cubic GaAs [F$\bar{4}$3m], manganese on the gallium sublattice at the As-core 30° Shockley partial dislocation, Burgers vector 1/6⟨112⟩, line along ⟨110⟩, glide plane (111), core structure: glide set, with its core atoms paired along the line, one defect per 16.0 Å of line by r2SCAN => nearest-neighbor distance of Mn in bulk, q = -1 2.49 Å, q_Löwdin(Mn), bulk, defect charge -1 1.06 e, m$_{Hirshfeld}$(Mn) in the bulk, q = -1 4.35 μB
cubic Al [Fm$\bar{3}$m], substitutional Mn (Al site) at the 1/2⟨110⟩ dislocation of edge character, Burgers vector b = 1/2⟨110⟩, ξ = ⟨112⟩, glide on (111), linear defect density of 1 per 9.8 Å by PBEsol => d$_{NN}$(Mn) in the bulk 2.75 Å, Löwdin atomic charge on Mn (bulk) 0.56 e, local magnetic moment of Mn in the bulk host (Hirshfeld partitioning) 1.96 μB